First-principles data

Compound & System & Method & Remark & σ_ion (total, electron impact, 100 eV) [Å²] & σ_ion (total, electron impact, 200 eV) [Å²] & σ_ion (total, electron impact, 500 eV) [Å²] & σ_ion (total, electron impact, 1000 eV) [Å²] \\
\hline
gaseous SF & name: sulfur monofluoride & binary-encounter-Bethe (BEB) theory on Hartree-Fock orbitals with an ωB97M-V threshold & not checked against measurements & 4.07 & 3.38 & 2.06 & 1.27 \\
gaseous CClBr3 & name: tribromochloromethane & binary-encounter-Bethe (BEB) theory on Hartree-Fock orbitals with an ωB97M-V threshold & not checked against measurements & 15.1 & 11.5 & 6.53 & 3.90 \\
gaseous CH2=C=CH2 & name: allene & binary-encounter-Bethe (BEB) theory on Hartree-Fock orbitals with an ωB97M-V threshold & not checked against measurements & 6.86 & 5.39 & 3.13 & 1.89 \\
gaseous SiMe(OMe)3 & name: trimethoxy(methyl)silane & binary-encounter-Bethe (BEB) theory on Hartree-Fock orbitals with an ωB97M-V threshold & not checked against measurements & 17.6 & 14.5 & 8.75 & 5.36 \\
gaseous NiO2 & name: nickel dioxide & binary-encounter-Bethe (BEB) theory on Hartree-Fock orbitals with an ωB97M-V threshold & not checked against measurements; Hartree-Fock's electronic state may differ from DFT's; a ground state's spin is unsure & 5.30 & 4.89 & 3.33 & 2.17 \\
gaseous SiCl3(OiPr) & name: trichloro(isopropoxy)silane & binary-encounter-Bethe (BEB) theory on Hartree-Fock orbitals with an ωB97M-V threshold & not checked against measurements & 19.7 & 15.7 & 9.19 & 5.56 \\
gaseous GeMe4 & name: tetramethylgermane & binary-encounter-Bethe (BEB) theory on Hartree-Fock orbitals with an ωB97M-V threshold & not checked against measurements & 15.1 & 11.7 & 6.70 & 4.02 \\
gaseous SiH2Et2 & name: diethylsilane & binary-encounter-Bethe (BEB) theory on Hartree-Fock orbitals with an ωB97M-V threshold & not checked against measurements & 14.4 & 11.2 & 6.43 & 3.87 \\
gaseous BF2(NH2) & name: aminodifluoroborane & binary-encounter-Bethe (BEB) theory on Hartree-Fock orbitals with an ωB97M-V threshold & not checked against measurements & 5.55 & 4.97 & 3.22 & 2.03 \\
gaseous CoCl(OH) & name: chloro(hydroxo)cobalt & binary-encounter-Bethe (BEB) theory on Hartree-Fock orbitals with an ωB97M-V threshold & not checked against measurements; Hartree-Fock's electronic state may differ from DFT's & 7.93 & 6.72 & 4.24 & 2.67 \\
gaseous CoF(OH) & name: fluoro(hydroxo)cobalt & binary-encounter-Bethe (BEB) theory on Hartree-Fock orbitals with an ωB97M-V threshold & not checked against measurements; its ionization threshold is unsure; Hartree-Fock's electronic state may differ from DFT's & 5.78 & 5.37 & 3.66 & 2.37 \\
gaseous MnCl2 & name: manganese dichloride & binary-encounter-Bethe (BEB) theory on Hartree-Fock orbitals with an ωB97M-V threshold & not checked against measurements; its ionization threshold is unsure; Hartree-Fock's electronic state may differ from DFT's & 9.11 & 7.27 & 4.35 & 2.67 \\
gaseous HfCl3Br & name: bromotrichlorohafnium & binary-encounter-Bethe (BEB) theory on Hartree-Fock orbitals with an ωB97M-V threshold & not checked against measurements; Hartree-Fock's electronic state may differ from DFT's & 15.4 & 11.9 & 6.85 & 4.12 \\
gaseous ScBr2(NH2) & name: amidodibromoscandium & binary-encounter-Bethe (BEB) theory on Hartree-Fock orbitals with an ωB97M-V threshold & not checked against measurements; Hartree-Fock's electronic state may differ from DFT's & 13.1 & 10.0 & 5.75 & 3.45 \\
gaseous c-C5H10 & name: cyclopentane & binary-encounter-Bethe (BEB) theory on Hartree-Fock orbitals with an ωB97M-V threshold & not checked against measurements & 12.5 & 9.92 & 5.80 & 3.51 \\
gaseous SO2(OH) & name: hydroxodioxosulfur & binary-encounter-Bethe (BEB) theory on Hartree-Fock orbitals with an ωB97M-V threshold & not checked against measurements & 6.42 & 5.64 & 3.57 & 2.23 \\